Formula & Space group & System & Functional & Remark & Surface energy [J/m2] \\
\hline
NiPd2Pt2 & P4/mmm & (102) surface & r2SCAN & - & 1.91 \\
orthorhombic HfTi$_{4}$N$_{6}$ & #63 & (001) surface plane & r2SCAN & - & 1.81 \\
orthorhombic ThSi & #63 & (041) surface plane & r2SCAN+rVV10 & - & 1.38 \\
orthorhombic TaNi & #51 & (100) surface plane & r2SCAN & - & 2.58 \\
As2S9 & I213 & (110) surface & r2SCAN+rVV10 & may be polar & 0.10 \\
tetragonal Sc$_{3}$Ni$_{5}$B$_{2}$ & #127 & (211) surface plane & r2SCAN & - & 1.85 \\
tetragonal Ir$_{2}$GaGe$_{2}$ & #116 & (102) surface plane & r2SCAN & - & 0.83 \\
tetragonal AcSn$_{3}$ & #139 & (301) surface plane & r2SCAN & perhaps lowered by a distortion & 0.57 \\
monoclinic Sr$_{2}$HfTiO$_{6}$ & #14 & (100) surface plane & r2SCAN & - & 1.30 \\
Cu3Al & Pmmn & (021) surface & r2SCAN+rVV10 & - & 1.73 \\
rhombohedral Zr$_{3}$C$_{2}$Bi$_{2}$ & #166 & (0001) surface plane & r2SCAN & - & 0.05 \\
orthorhombic K$_{2}$TaVN$_{4}$ & #61 & (001) surface plane & r2SCAN & - & 1.45 \\